Calculated properties

[PBEsol] tetragonal TaCo5Zn4 (space group P4/mmm, #123), at the lattice parameters of TaPd5Zn4: magnetic moment = 0.37 μB per atom